{"compound": "Ca₂HgI₄", "space_group": "R3̄m, #166", "system": "2D sheet, 1L", "method": "SCAN+rVV10", "computed E_gap [eV]": 3.8}
{"compound": "Hg₂AlGa₃Se₄Te₄", "space_group": "C2, #5", "method": "HSE06", "ΔEf [eV atom⁻¹]": -0.5}
{"compound": "La₂PtNi₄Sb₃", "space_group": "C222, #21", "system": "Sn on the Sb site (5-fold site), 1 out of 9", "method": "SOGGA", "remark": "doubtful: it includes the strain energy of another functional's geometry", "substitutional energy [eV]": 0.5}
{"compound": "Ag₄CdHgSn₂S₄Se₄", "space_group": "P1, #1", "method": "GGA-PBEsol", "atomic volume [A^3/atom]": 25}
{"compound": "iron(II) fluoride (FeF₂)", "space_group": "C2/m, #12", "system": "(100) surface, slab thickness = 7.7 Å", "method": "LDA", "remark": "not the ground state; doubtful: it includes the strain energy of another functional's geometry", "surface formation energy [J m⁻²]": 0.6}
{"compound": "MgLaNO", "space_group": "Pmc21", "method": "vdW-DF2", "CBM effective mass [m₀]": 0.38}
{"compound": "Au₃Ag₆In₂(001)", "space_group": "C2/m, #12", "system": "slab thickness = 10.1 Å", "method": "r²SCAN", "computed E_gap [eV]": 0.0}
{"compound": "LaCoGe₃", "space_group": "I4mm, #107", "system": "Ga on the Ge site (5-fold site), 1 out of 15", "method": "r²SCAN", "average DOS within approximately ±0.4 eV of the Fermi level [states/eV per atom]": 0.368}
{"compound": "Sc₄Ir₂Si(112̄0)", "space_group": "R3̄m, #166", "system": "slab thickness = 11.3 Å", "method": "HSE06", "remark": "doubtful: it includes the strain energy of another functional's geometry", "surface formation energy [J m⁻²]": 1.5}
{"compound": "VMoNbS₆", "space_group": "Cm, #8", "system": "2D sheet, 2 monolayers", "method": "r²SCAN-L", "remark": "doubtful", "vacuum work function [eV]": 5.9}
{"compound": "NbNi₂Al", "space_group": "P6₃/mmc, #194", "system": "neutral Ni-on-Nb antisite defect, 32-atom supercell, referenced to the pure elements", "method": "MS0", "remark": "doubtful: it includes the strain energy of another functional's geometry", "defect formation enthalpy ΔHf [eV]": 2.1}
{"compound": "HfZr3O8", "space_group": "Pm", "method": "r²SCAN", "CBM effective mass [m₀]": 1.09}
{"compound": "In₂GaAl₂N₅", "space_group": "I4̄m2, #119", "system": "neutral Al-on-In antisite defect, 50-atom supercell, referenced to the pure elements", "method": "GGA-PBEsol", "defect formation enthalpy ΔHf [eV]": -3.0}
{"compound": "CuTeSe(110)", "space_group": "P2₁3, #198", "system": "slab thickness = 8.9 Å", "method": "HSEsol", "average DOS within approximately ±0.2 eV of the Fermi level [states/eV per atom]": 0.370}
{"compound": "TiNb", "space_group": "P4/nmm", "system": "(110) surface, 6.9 Å film", "method": "OFR2", "average DOS within approximately ±0.2 eV of the Fermi level [states/eV per atom]": 1.657}
{"compound": "Ti₄Ni₂P₃(010)", "space_group": "Amm2, #38", "system": "slab thickness = 10.7 Å", "method": "HSEsol", "remark": "doubtful: it includes the strain energy of another functional's geometry", "surface formation energy [J m⁻²]": 2.5}
{"compound": "molybdenum dichloride dioxide (MoO₂Cl₂)", "system": "2D sheet", "method": "LAK", "EA [eV]": 5.9}
{"compound": "Mg₂LaAu₄Zn(101̄0)", "space_group": "R3̄m, #166", "system": "slab thickness = 6.5 Å", "method": "r²SCAN+D3(BJ)", "vacuum work function [eV]": 3.5}
{"compound": "Ti₅Ge₃", "space_group": "P6₃/mcm, #193", "system": "Sc on the Ge site, 1 out of 12", "method": "HSE06", "average DOS within approximately ±0.4 eV of the Fermi level [states/eV per atom]": 0.492}
{"compound": "Pt₈Pd(110)", "space_group": "I4/mmm, #139", "system": "slab thickness = 5.9 Å", "method": "BEEF-vdW", "average DOS within approximately ±0.2 eV of the Fermi level [states/eV per atom]": 1.912}
{"compound": "NbSn₂S₆", "space_group": "C2/m, #12", "system": "2D sheet, 1L", "method": "r²SCAN+D3(BJ)", "energy of cleavage [J m⁻²]": 0.3}
{"compound": "TlCO₂H", "space_group": "Pnna, #52", "method": "WC", "computed min. direct gap [eV]": 3.548}
{"compound": "CaTlBr₃", "system": "2D sheet", "method": "r²SCAN", "EA [eV]": 2.4}
{"compound": "Ag2Zn5Al", "space_group": "I4/mmm", "system": "In substituting for Zn (next to 4 Ag, 2 Al and 6 Zn), 1 in 20", "method": "GGA-PBEsol", "substitutional energy [eV]": 0.5}
{"compound": "La3Au3Al5Ga", "space_group": "Cm", "method": "PET-OMat-S (machine-learned potential)", "bulk modulus [GPa]": 69}
{"compound": "Ba₄CaF₁₀(100)", "space_group": "I4/m, #87", "system": "slab thickness = 9.5 Å", "method": "HSE06", "EA [eV]": 1.1}
{"compound": "Ba₂Sr₇", "space_group": "P3̄1m, #162", "system": "neutral Sr-on-Ba antisite defect, 27-atom supercell, Ba-rich conditions", "method": "GGA-PBEsol", "defect formation enthalpy ΔHf [eV]": -0.1}
{"compound": "MnZnGa₂", "space_group": "P4/mmm, #123", "method": "r²SCAN", "a [angstrom]": 3.917, "lattice constant c [angstrom]": 3.835}
{"compound": "Ir₃Ge(101)", "space_group": "I4/mcm, #140", "system": "slab thickness = 4.4 Å", "method": "TM", "vacuum work function [eV]": 5.0}
{"compound": "Ta₈Rh", "system": "(110)-oriented film, thickness ≈ 14 Å, V substituted for the outermost Ta", "method": "HSE06", "computed E_gap [eV]": 0.0}
{"compound": "Ta2Nb3VC3", "space_group": "P3m1", "method": "HSE06", "average DOS within approximately ±0.4 eV of the Fermi level [states/eV per atom]": 0.267}
{"compound": "GeSbSe₃", "space_group": "R3̄, #148", "method": "r²SCAN+D3(BJ)", "bulk modulus [GPa]": 29}